DFT (PBEsol) gives Ba2Ir2BGe2(010) (C2/m) (4.3 Å film) a surface energy per unit area of 1.12 J m-2.
DFT (PBEsol) gives CoAu3Cu2Sn6(100) (C2/m) (13.0 Å film) a surface energy per unit area of 0.99 J m-2.
DFT (PBEsol) gives V5Co(010) (Cmmm) (12.2 Å film) a surface energy per unit area of 3.18 J m-2.
BLYP gives CuZrP2(100) (P4/nmm) (7.1 Å film) (remark: doubtful: it includes the strain energy of another functional's geometry) a surface energy per unit area of 0.99 J m-2.
MACE-MPA-0 (machine-learned potential) gives the (10-11) surface of Mn2Fe2Co (R-3m) (4.2 Å film) a surface energy per unit area of 2.62 J m-2.
PET-OMAD-S (machine-learned potential) gives Nb3CN2(10-10) (P-62m) (4.4 Å film) a surface energy per unit area of 2.72 J m-2.
WC gives the (101) surface of Pt2Ag3 (I4/mmm) (8.3 Å film) (remark: doubtful: it includes the strain energy of another functional's geometry) a surface energy per unit area of 1.57 J m-2.
optPBE-vdW gives Pt2NiAg(110) (P4/mmm) (7.7 Å film) (remark: doubtful: it includes the strain energy of another functional's geometry) a surface energy per unit area of 1.72 J m-2.
DFT (PBEsol) predicts that AgCu(100) (P4/nmm) (8.5 Å film) has a surface energy per unit area of 1.44 J m-2.
HSE06 hybrid DFT predicts that Ti4GaAlN2(11-20) (P-6m2) (5.9 Å film) (remark: doubtful: it includes the strain energy of another functional's geometry) has a surface energy per unit area of 2.29 J m-2.
HSE06 hybrid DFT gives Sc6TeO12(11-20) (R-3) (9.2 Å film) a surface energy per unit area of 1.34 J m-2.
HSEsol gives PtNi3(100) (I4/mmm) (9.0 Å film) (remark: doubtful: it includes the strain energy of another functional's geometry) a surface energy per unit area of 1.82 J m-2.